1. Mg2ZnHg3Se3Te3 in Cm: HSE calculated band gap 0.84 eV
2. rhombohedral Cs<sub>3</sub>Au<sub>3</sub>P<sub>2</sub> in R-3m, +0.75% [11-20] uniaxial strain: HSE calculated band gap 1.74 eV
3. hexagonal TaCu<sub>2</sub> in P6/mmm: rSCAN calculated band gap 0.00 eV
4. cubic ZnAl<sub>2</sub>Te<sub>4</sub> in Fd-3m: DD-PBE0 calculated band gap 1.02 eV